DFT results

Hf(OtBu)4 adsorbed on bare Ru(0001), coverage 0.63 per nm², intact; r2SCAN+rVV10; d_min(Hf_ads-Ru_surf) 2.59 Å; d_min(O_ads-Ru_surf) 2.19 Å; d_min(H_ads-Ru_surf) 2.00 Å; largest Δd(Hf-O) on adsorption 0.247 Å; largest Δd(C-H) on adsorption 0.032 Å; largest Δd(C-O) on adsorption 0.028 Å